First-principles data

Crystal & Symmetry & Case & Theory & Remark & Principal ⁹¹Zr hyperfine value (smallest in size) [MHz] & Principal ⁹¹Zr hyperfine value (middle in size) [MHz] & Principal ⁹¹Zr hyperfine value (largest in size) [MHz] \\
\hline
monoclinic ZrO2 & P21/c & Ge on Zr's site next to Si on Zr's site, charge +1, spin 1/2, about C1 symmetry, nucleus: Zr with 7 O at 2.04 to 2.29 Å, 2.19 Å from the atom with the most spin & DFT-HSE06 & the isotropic part is numerically unsure by about 3 MHz; the isotropic part lacks core polarization & 4.42 & 7.02 & 7.54 \\